| Crystal | Symmetry | System | Functional | Remark | Result |
|---|---|---|---|---|---|
| β-Si3N4 | - | gold substitutional on silicon (Au_Si), net spin 0 μB at charge -1 and 1 μB at charge -2, in a metastable form at charge -1 | r²SCAN | this method missed its lab check | transition level above valence band (-1/-2) 1.68 eV; transition level below conduction band (-1/-2) 3.31 eV |
| AlSb | F-43m | interstitial W | HSE | a lower state may be missing; spin-orbit coupling matters here, and is left out; less sure for a partly filled d or f shell; a charge may not be stable; this method missed its lab check | transition level above valence band (+2/+1) 0.16 eV; transition level below conduction band (+2/+1) 1.60 eV |
| AlN | - | complex formed by a boron substitutional on aluminum and a nitrogen interstitial (B_Al–N_i), in its lowest form at each charge | DD-r2SCAN | the spin is unsure; not checked against measurements | transition level above valence band (+1/0) 2.14 eV; pressure coefficient of the transition level's height above the valence band (+1/0) -7 meV/GPa; pressure coefficient of the transition level's depth below the conduction band (+1/0) 51 meV/GPa |
| monoclinic ordered Sc0.125Al0.875N | Cm | lanthanum substitutional on scandium (La_Sc), an ordered alloy | DD-RSH-CAM | less sure for a partly filled d or f shell | transition level above valence band (+1/0) 1.52 eV; transition level below conduction band (+1/0) 4.49 eV |